Simulation summary

Ru(0001), with a quarter layer of O in hcp hollows (2×2), surface Ru atom (bonded to 9 Ru, and to N of the adsorbate; 1.2 Å below the adsorbate-free surface's top heavy atom) beside intact adsorbed 1,2,4-triazole, coverage 0.99 per nm²
functional: r2SCAN+rVV10
shortest bond length Ru-Ru: 2.60 Å
longest bond length Ru-Ru: 2.72 Å
bond length Ru-N (to the adsorbate): 2.14 Å